Calculated properties

## Fe3SiZr2 (space group P63/mmc, no. 194)
r2SCAN+SOC results
orbital magnetic moment of zirconium with spins along c: -0.018 μ_B
orbital magnetic moment of iron with spins along c: 0.049 μ_B
orbital magnetic moment of silicon with spins along c: 0.001 μ_B
Zr orbital moment for magnetization along the a axis: -0.023 μ_B
Fe orbital moment for magnetization along the a axis: 0.054 μ_B
Si orbital moment for magnetization along the a axis: -0.003 μ_B

## Li4OsH6 (space group R-3c), 189Os Mössbauer spectrum
r²SCAN results
Os quadrupole coupling constant: 1.98 mm/s
zz component of the Os electric-field-gradient tensor in its principal axis system: 2.78 ×10²¹ V/m²
electric field gradient asymmetry η at the osmium nucleus: 0.00